First-principles data

Formula & Symmetry & Functional & Result \\
\hline
GaNa$_3$H$_6$ & Cmc2$_1$ & DFT (r2SCAN) & m$_e$* (DOS) 1.2 m_0; effective conduction band density of states (300 K) 3.4e+19 cm^-3; energy difference between the first and second conduction bands 0.34 eV; hole effective mass m$_p$* 2.3 m_0; valence band DOS mass 5.5 m_0; hole effective density of states (Nv) at room temperature 3.2e+20 cm^-3 \\
Na$_2$KSbCl$_6$ & R3 & r2SCAN+rVV10 & m$_e$* (DOS) 1.8 m_0; effective conduction band density of states (300 K) 6e+19 cm^-3; energy difference between the first and second conduction bands 0.23 eV; hole effective mass m$_p$* 23 m_0; valence band DOS mass 25 m_0; hole effective density of states (Nv) at room temperature 3.2e+21 cm^-3 \\
CrB$_2$O$_4$ & C2/c & r2SCAN+U & m$_e$* (DOS) 2.3 m_0; effective conduction band density of states (300 K) 8.6e+19 cm^-3; E(next same-spin CB) − E(lowest CB) 2.15 eV; hole effective mass m$_p$* 6.8 m_0; valence band DOS mass 11 m_0; hole effective density of states (Nv) at room temperature 9.1e+20 cm^-3 \\
AuKSe$_5$ & Ibam & r2SCAN+rVV10 & m$_e$* (DOS) 2.0 m_0; effective conduction band density of states (300 K) 6.9e+19 cm^-3; energy difference between the first and second conduction bands 0.09 eV; hole effective mass m$_p$* 2.1 m_0; valence band DOS mass 3.0 m_0; hole effective density of states (Nv) at room temperature 1.3e+20 cm^-3 \\
C$_{20}$H$_{13}$ClS & P$\bar{1}$ & r2SCAN+rVV10 & m$_e$* (DOS) 2.8 m_0; effective conduction band density of states (300 K) 1.2e+20 cm^-3; energy difference between the first and second conduction bands 0.02 eV; hole effective mass m$_p$* 2.4 m_0; valence band DOS mass 3.0 m_0; hole effective density of states (Nv) at room temperature 1.3e+20 cm^-3 \\
FeNiFrF$_6$ & Imma & r2SCAN+U & m$_e$* (DOS) 9.6 m_0; effective conduction band density of states (300 K) 7.5e+20 cm^-3; E(next same-spin CB) − E(lowest CB) 0.01 eV; opposite-spin CB edge relative to the overall CB minimum 2.46 eV; hole effective mass m$_p$* 3.0 m_0; valence band DOS mass 3.3 m_0 \\
CdSrNa$_2$As$_2$ & Pmc2$_1$ & r2SCAN+rVV10 & m$_e$* (DOS) 0.088 m_0; effective conduction band density of states (300 K) 6.5e+17 cm^-3; energy difference between the first and second conduction bands 0.86 eV; hole effective mass m$_p$* 0.56 m_0; valence band DOS mass 1.5 m_0; hole effective density of states (Nv) at room temperature 4.6e+19 cm^-3 \\
Cu$_2$Ca$_3$O$_4$Br$_2$ & I4/mmm & r2SCAN+rVV10 & m$_e$* (DOS) 3.1 m_0; effective conduction band density of states (300 K) 1.4e+20 cm^-3; E(next same-spin CB) − E(lowest CB) 0.00 eV; hole effective mass m$_p$* 0.51 m_0; valence band DOS mass 2.9 m_0; hole effective density of states (Nv) at room temperature 1.2e+20 cm^-3 \\